First-principles data

When WMn<sub>2</sub>Sn [No. 225] ((001)-plane biaxial strain: +3.6%) is calculated with PET-MAD-S 1.6 (machine-learned potential), the strain energy E<sub>s</sub> is 40.24 meV atom⁻¹ and the average in-plane stress (σ<sub>xx</sub> + σ<sub>yy</sub>)/2 (tensile > 0) is 13.28 GPa.
We ran PET-OMAD-S (machine-learned potential) on Cd4Ca4As3PCl4 [P-6m2] (+1% biaxial strain in the (0001) plane, other dimensions held) and found that its strain energy E<sub>s</sub> is 2.184 meV atom⁻¹ and its average in-plane stress (σ<sub>xx</sub> + σ<sub>yy</sub>)/2 (tensile > 0) is 1.211 GPa.